Calculated properties

HSE06 run on monoclinic zirconia, complex of a calcium-for-zirconium substitution and a nitrogen-for-oxygen substitution (CaZr–NO) finished: net spin moment (charge +3) = 0 μB, net spin moment (charge +2) = 1 μB, net spin moment (charge +1) = 2 μB, net spin moment (charge -3) = 0 μB
HSE06 run on monoclinic gallium oxide, complex of an oxygen vacancy and an oxygen vacancy (VO–VO) finished: net spin moment (charge +2) = 0 μB, net spin moment (charge 0) = 0 μB